Simulation summary

## Ga₂O₃(100) (C2/m)/SiGe(110) (F4̄3m) interface
r2SCAN+rVV10 results
work of separation: 0.361 J/m^2
shortest nearest-neighbor distance across the interface: 1.77 Å
interface dipole potential: -0.392 eV

## tetragonal WO₃ (tungsten trioxide) (space group P4/nmm)
DD-RSH-CAM results
calculated DD-RSH-CAM band gap: 2.50 eV
measured: WO3 (P21/c): band gap 2.7 eV (indirect)

## ZnS(110) (F4̄3m) with a ZrAl₃(001) (I4/mmm) overlayer
r2SCAN+rVV10 with HSE06 band edges results
remark: this method failed a lab check: a barrier's change between two metals on one substrate
n-SBH: 1.22 eV
p-SBH: 2.18 eV

## Fm-3m Ag(111) on F-43m ZnSe(111)A, fit 3
r2SCAN+rVV10 with HSE06 band edges results
remark: this method failed a lab check: a barrier's change between two metals on one substrate
n-SBH: 0.999 eV
p-SBH: 1.34 eV
measured: Ag on ZnSe: Schottky barrier for electrons 1.22 eV (300 K, n-type)

## ZnS(100) (F4̄3m)/MgSc₂S₄(100) (Fd3̄m) interface, lattice match 2
r2SCAN+rVV10 results
work of separation: 2.06 J/m^2
shortest nearest-neighbor distance across the interface: 2.32 Å
interface dipole potential: 0.135 eV

## PbHfO4 (space group P2/c)
r²SCAN results
net magnetization: 0.00 μ_B/atom

## monolayer GaS/TiN(100)
r2SCAN+rVV10 results
unrelaxed work of adhesion: 0.719 J/m^2
interlayer spacing at the contact: 2.76 Å
WF of the contact: 2.87 eV
VL shift on addition of the two-dimensional layer: 0.965 eV

## film of amorphous Al₀.₇B₀.₃N on GaN
r2SCAN with hybrid band edges results
remark: a learned potential made the glass; this method failed a lab check: barrier for electrons
electron barrier height: 1.55 eV

## Ti2AlC on CdS(0001)
r²SCAN results
γ_int: -1.50 J/m^2

## Ge(110) (Fd3̄m) grown on OsSi(110) (P2₁3)
r2SCAN+rVV10 with HSE06 band edges results
valence band lineup (Ge measured from OsSi): 0.136 eV
conduction band lineup (Ge measured from OsSi): 0.0128 eV

## tetragonal Li₂ZnBe₃B₂O₈ (space group P4̄)
r²SCAN results
G-modulus: 111 GPa
modulus of elasticity in tension: 280 GPa

## ThPa3Hf2Si2N4 (space group I-4m2)
r²SCAN results
enthalpy of formation: -1.42 eV per atom